Q: What does HSE06 ΔSCF on r²SCAN geometries give for a Ga atom (neighbours O at 1.87, 1.89, 1.93 and 2.01 Å; H at 1.71 Å; nearest metal Zn at 2.75 Å; 1.71 Å from the defect) at an O vacancy holding one H (charge +1; as H on metal; the missing O was bonded to 1 In, 1 Ga and 2 Zn; nearest metals Zn at 1.7 Å, Zn at 1.8 Å, Ga at 2.1 Å, In at 3.0 Å and Zn at 3.2 Å) in non-crystalline InGaZnO₄ formed by cooling at 3 kelvin per picosecond (remark: not checked against measurements; a learned potential made the glass; includes a lasting rearrangement of the glass; without the cell's charged background, about 0.2 eV higher per unit of positive charge)?
A: The core-level Ga 2p binding-energy shift (relative to its element's mean in the defect-free film) is 0.21 eV.